DFT results

| crystal | space group | system | experimental value | method | remark | me* [m_0] |
|---|---|---|---|---|---|---|
| SnGe7S2Se6 | Pm | - | - | GLLB-SC | - | 0.26 |
| HfZrSe4 | - | sheet, +2.4% uniaxial strain in its plane, at right angles to a shortest lattice vector, other dimensions held | - | DFT (PBEsol) | doubtful | 0.31 |
| BC8 C | - | - | C (diamond, Fd-3m): electron mass 0.386 m_e (single crystal, conductivity, time-resolved cyclotron resonance) | rSCAN | - | 0.41 |
| LaLuAl2O6 | P-3m1 | - | - | DFT (r2SCAN) | - | 0.40 |
| Sn3SiO8 | P2/m | - | - | optB86b-vdW | - | 0.23 |
| ZrBa2Si2O8 | P4bm | +3% (001) biaxial strain | - | TPSS | - | 0.50 |
| AlGaSb2 | Pmn2_1 | - | - | DFT (r2SCAN) | - | 0.16 |
| SnZrSr2O6 | P4/mmm | - | - | DFT-LDA | - | 0.31 |